{"compound": "ordered Sc0.5Al0.5N", "space_group": "P-3m1", "method": "r²SCAN", "lattice constant a [Å]": 3.027, "lattice constant c [Å]": 14.85}
{"compound": "ordered NiGe0.5Si0.5", "space_group": "P21/m", "system": "(010) face, d_slab = 6.8 Å", "method": "r²SCAN", "density of states within about 0.2 eV of the Fermi level [states/eV per atom]": 0.399}
{"compound": "ordered TiSi0.5Ge0.5", "system": "(010)-oriented film, ca. 7 Å thick, in the ordered crystal's own setting, outermost Ge sites occupied by Pb", "method": "rev-vdW-DF2", "work function [eV]": 4.35}
{"compound": "antiperovskite Ni3CdC", "method": "PBEsol", "remark": "doubtful", "density of states within about 0.4 eV of the Fermi level [states/eV per atom]": 0.648}
{"compound": "SbNbSe4", "space_group": "P2/m", "system": "sheet, 2 layers", "method": "PBE", "density of states within about 0.2 eV of the Fermi level [states/eV per atom]": 0.192}
{"compound": "ReFe3", "space_group": "P63/mmc", "system": "(0001) surface, 8.0 Å film", "method": "PBEsol", "remark": "doubtful", "mean distance to the nearest neighbour [Å]": 2.404, "distance between the film's outermost nuclei [Å]": 5.905, "shortest distance between two atoms [Å]": 2.403}
{"compound": "Mo2WFe3Ge2", "space_group": "Pmm2", "method": "PBEsol", "density of states within about 0.4 eV of the Fermi level [states/eV per atom]": 0.896, "spin polarisation near the Fermi level [%]": -25.97, "largest spin moment on one atom [μB]": 2.220}
{"compound": "rutile TiO2", "space_group": "P42/mnm", "system": "(001) face, d_slab = 7.4 Å", "method": "revTPSS", "electron affinity [eV]": 3.92, "experimental value": "TiO2 (rutile, P42/mnm): electron affinity 4 eV"}